tetragonal hafnium titanium indium nitride Hf2Ti4In2N [I4/mmm, tetragonal] by DFT (r2SCAN) → magnetization M 0.00 μ_B/atom
orthorhombic hafnium iron arsenide HfFeAs [Pnma, orthorhombic] by DFT (r2SCAN) → magnetization M 0.00 μ_B/atom
orthorhombic Ba-Sr-Ca compound BaSr5Ca6 [Immm, orthorhombic] by DFT (r2SCAN) → magnetization M 0.13 μ_B/atom
triclinic NaCaFe2Si4O12 [P1, triclinic] by r2SCAN+U → magnetization M 0.00 μ_B/atom
cubic V-Co-Cu-Al compound VCoCuAl [F-43m, cubic] by DFT (r2SCAN) → magnetization M 0.00 μ_B/atom
hexagonal Mg-Zr compound Mg7Zr [P-6m2, hexagonal] by DFT (r2SCAN) → magnetization M 0.12 μ_B/atom
tetragonal sodium titanium bismuth oxide Na2Ti2Bi2O [I4/mmm, tetragonal] by DFT (r2SCAN) → magnetization M 0.00 μ_B/atom
cubic actinium copper gallium oxide Ac4Cu3GaO12 [Im-3m, cubic] by DFT (r2SCAN) → magnetization M 0.00 μ_B/atom
monoclinic silver copper zinc fluoride Ag2CuZnF6 [P2_1/c, monoclinic] by DFT (r2SCAN) → magnetization M 0.00 μ_B/atom
orthorhombic FeBr2F2 [Cmmm, orthorhombic] by r2SCAN+U+rVV10 → magnetization M 0.00 μ_B/atom
Ti3CrIn2C2 [P3m1] by DFT (r2SCAN) → magnetization M 0.24 μ_B/atom
CoGeON [P4/mmm] by DFT (r2SCAN) → magnetization M 0.00 μ_B/atom
CaLa4N4 [I4/m] by DFT (r2SCAN) → magnetization M 0.11 μ_B/atom
hexagonal Gd-Bi compound Gd5Bi3 [P6_3/mcm, hexagonal] by r2SCAN+rVV10 → magnetization M 0.00 μ_B/atom
Mg2Co2In [P4/mbm] by DFT (r2SCAN) → magnetization M 0.00 μ_B/atom
monoclinic Co-Pd-Cu compound CoPd3Cu [C2/m, monoclinic] by DFT (r2SCAN) → magnetization M 0.56 μ_B/atom
Y2ScZn [Imm2] by DFT (r2SCAN) → magnetization M 0.00 μ_B/atom
tetragonal Hf-V-Rh compound Hf2V2Rh [I4/mmm, tetragonal] by DFT (r2SCAN) → magnetization M 0.00 μ_B/atom
VCo4Al5 [P4/mmm] by DFT (r2SCAN) → magnetization M 0.00 μ_B/atom
Cu2MnGeTe2S2 [Fmm2] by DFT (r2SCAN) → magnetization M 0.00 μ_B/atom
Ca2MnAl2Si3O12(OH) [P21/m] by r2SCAN+U → magnetization M 0.00 μ_B/atom
monoclinic Pd-Pt-Ag compound Pd4Pt3Ag2 [C2/m, monoclinic] by DFT (r2SCAN) → magnetization M 0.10 μ_B/atom
triclinic cesium magnesium iron chloride CsMgFe2Cl8 [P-1, triclinic] by r2SCAN+U+rVV10 → magnetization M 0.00 μ_B/atom
tetragonal Fe-Al compound Fe2Al [I4_1/amd, tetragonal] by DFT (r2SCAN) → magnetization M 1.66 μ_B/atom